Computed values

formula & space group & system & functional & result \\
\hline
cubic Cs4I3Br & Pm-3m & - & DFT (PBEsol) & V/N 53.9 A^3/atom \\
B27-titanium monoboride & - & neutral V_Ti defect, 32-atom cell & DFT (PBE) & electronic density of states near the Fermi level (within about 0.4 eV) 0.594 states/eV per atom \\